First-principles data

| compound | space group | case | functional | remark | result |
|---|---|---|---|---|---|
| galena (PbS) | Fm$\bar{3}$m, #225 | F$_\text{S}$ | DD-RSH-CAM | - | nearest-neighbour F–Pb distance, charge state +1 2.54 Å; off-centre displacement of the F atom at charge +1 0.75 Å |
| non-crystalline Ga-Zn oxide of metal composition Ga:Zn = 1:2 | - | O atom (neighbours Zn at 1.88 Å (which has 4 O), Zn at 1.98 Å (2 O), Zn at 2.01 Å (4 O), Zn at 2.12 Å (4 O); 3.12 Å from the defect) at an O vacancy with one H 2.6 Å away (charge -1; as H on metal; the missing O was bonded to 4 Zn; the metals nearest to the vacant site are Zn at 1.5 Å, Zn at 1.6 Å, Zn at 1.8 Å, Zn at 2.1 Å and Zn at 3.5 Å) | r2SCAN ΔSCF | not checked against measurements; a learned potential made the glass; metals trap two of the electrons, and in HSE06 such forms are almost never as stable as charge +1; without the cell's charged background, about 0.2 eV higher per unit of positive charge | O 1s core-level binding energy shift relative to the O average in the defect-free film 0.12 eV |
| monoclinic (P21/c) ZrO2 with Ba on 6.25% of the cation sites and Nb on 12.5% of the cation sites | - | stress-free, one quasi-random Zr26Nb4Ba2O64 cell | DFT (LDA) | - | ⟨ε^S⟩, static relative permittivity 22.4; minimum principal value of the static relative permittivity tensor at fixed strain 17.8; second-largest principal static permittivity at constant strain 24.1; maximum principal value of the clamped static dielectric tensor (constant strain) 25.4 |
| amorphous In-Zn oxide (In:Zn = 1:1) | - | In atom (bonded to 6 O; 3.80 Å from the defect) at an O vacancy holding one H (charge -1; as H on metal; the missing O was bonded to 3 In; nearest metals In at 2.1 Å, In at 2.2 Å, In at 2.3 Å, Zn at 3.1 Å and Zn at 3.2 Å) | HSE06 on r2SCAN geometries | such values missed their lab check, which had only other elements; a learned potential made the glass; it may ionize in a larger cell; metals trap two of the electrons, and in HSE06 such forms are almost never as stable as charge +1 | C_Q(¹¹⁵In) -80 MHz |